Computed values

cubic Ti3Ru (Fm-3m, cubic) by r²SCAN-L (remark: doubtful: the cells may be in different spin or electronic states, so their differences needn't come from the stated change) => energy of formation -0.26 eV/atom
hexagonal Sc3CoAl3Ge2 (P-62m, hexagonal) by DFT (r2SCAN) => energy of formation -0.78 eV/atom
rhombohedral Ge3Si7 (R3m, rhombohedral) by hybrid DFT (HSE06) => energy of formation 0.01 eV/atom
rhombohedral CsN3 (R-3m, rhombohedral) by PET-OMat-S (machine-learned potential) => energy of formation -0.25 eV/atom; vs expt.: CsN3 (tetragonal, I4/mcm): formation enthalpy = -20 kJ/mol
trigonal Hg3Ga3S3Te2Se (P31m, trigonal) by DFT (r2SCAN) (remark: doubtful: it includes the strain energy of another functional's geometry) => energy of formation -0.31 eV/atom
tetragonal AuZnAl4 (I4_1/amd, tetragonal) by hybrid DFT (HSE06) (remark: doubtful: it includes the strain energy of another functional's geometry) => energy of formation -0.20 eV/atom
orthorhombic TaVN2 (Pmma, orthorhombic) by MACE-MPA-0 (machine-learned potential) => energy of formation -0.94 eV/atom
orthorhombic TiMoN (Pmn2_1, orthorhombic) by DFT (r2SCAN) => energy of formation -0.99 eV/atom
trigonal Cd6S5Te (P3m1, trigonal) by PET-OMat-S (machine-learned potential) => energy of formation -0.59 eV/atom
hexagonal ScZn3 (P6_3/mmc, hexagonal) by rMS-RPBEl (remark: doubtful: it includes the strain energy of another functional's geometry) => energy of formation -0.31 eV/atom
Ba4TeO3 (Pm-3m) by DFT (PBEsol) => energy of formation -1.90 eV/atom
monoclinic Zn2Sn2AsBi3 (C2, monoclinic) by hybrid DFT (HSE06) => energy of formation -0.03 eV/atom
orthorhombic NbW2RuC4 (Cmm2, orthorhombic) by DFT (PBEsol) => energy of formation -0.13 eV/atom
rhombohedral Ni4Ag (R-3m, rhombohedral) by DFT (r2SCAN) => energy of formation 0.19 eV/atom
tetragonal Rb2NaLiS2 (P-4m2, tetragonal) by PET-OMat-S (machine-learned potential) => energy of formation -1.11 eV/atom
tetragonal Ti4FeNi (P4/mmm, tetragonal) by hybrid DFT (HSE06) => energy of formation -0.09 eV/atom